DFT results

CuAu-ordered GaP0.5As0.5, +1% biaxial strain in the (001) plane by GW (G0W0@PBE) -> calculated Eg (direct) 1.152 eV [experimental value: GaP0.5As0.5 (alloy, F-43m): smallest direct gap = 2.04 eV (polycrystal, 1e+17 carriers per cm³, 300 K, electroreflectance)]
MgHfTiO5 in #38, -2% biaxial strain in the (100) plane by r2SCAN -> calculated Eg (direct) 3.720 eV
TiGe in #216 by revTPSS -> calculated Eg (direct) 0.153 eV
Al4TeSeS2 in #156, +0.75% uniaxial strain along [1-100] by HSE06+D3(BJ) -> calculated Eg (direct) 1.866 eV
ordered Ga0.75Al0.25P in #8, -1.5% biaxial strain in the (001) plane by HSE06@PBE -> calculated Eg (direct) 2.139 eV
ZrSiC2 in #156, at 6 GPa by PBE (remark: doubtful: the gap is so narrow that the bands may be crossed or inverted) -> calculated Eg (direct) 0.291 eV
MgSiO3 in #161, -2.4% uniaxial strain along [1-100] by r2SCAN -> calculated Eg (direct) 6.622 eV [experimental value: unstrained MgSiO3 (enstatite, Pbca): band gap = 8.8 eV (300 K, normal-incidence specular reflectance)]
ordered Ga0.6Al0.4Sb in #160 by PBE -> calculated Eg (direct) 0.385 eV [experimental value: Ga0.6Al0.4Sb (alloy, F-43m): band gap = 1.16 eV (300 K, cast ingot, p-type 8.6e17 to 2.8e18 cm-3, optical)]
Al3AsSb2 in Imm2, -3% biaxial strain in the (001) plane by MS2 -> calculated Eg (direct) 1.425 eV
InAlPAs in Pmm2 by HSE06@PBE -> calculated Eg (direct) 1.818 eV
ordered SnS1.75Se0.25 in #6 by HSE06@PBE -> calculated Eg (direct) 1.558 eV
K2Si2O5 in #88 by PBE0@PBE -> calculated Eg (direct) 6.971 eV
Pb2InSbO6 in P4/mmm, on the lattice of Pb2GaSbO6 by r2SCAN -> calculated Eg (direct) 2.685 eV
CdZnSn2O6 in #146 by HSE06 -> calculated Eg (direct) 2.794 eV
Li2TaNbO6 in #146, +3.6% shear strain between [0001] and [1-100] by HSE06@PBE -> calculated Eg (direct) 5.993 eV
PbGeSi2O8 in #143 by WC -> calculated Eg (direct) 2.017 eV
ZnWO4, sheet by PBE -> calculated Eg (direct) 3.779 eV
In2PAs in P-4m2, +2.25% uniaxial strain along [001] by B3LYP -> calculated Eg (direct) 0.993 eV
TiSn2S6 in #164, on the lattice of TiSn2Se6 by HSE06 -> calculated Eg (direct) 1.402 eV
1T-HfS2, +3.38% shear strain between [1-100] and [0001] by GW (G0W0@PBE) -> calculated Eg (direct) 2.774 eV
TiSi2O6 in C222 by HSEsol -> calculated Eg (direct) 6.074 eV
double perovskite Cs2AgSbCl6, -1% uniaxial strain along [001] by PBEsol -> calculated Eg (direct) 2.272 eV
Al2Ga2P3As in #6 by HSE06@PBE -> calculated Eg (direct) 2.131 eV
InGa3Al2P2As4 in #1, +2% uniaxial strain along [100] by HSE06@PBE -> calculated Eg (direct) 1.717 eV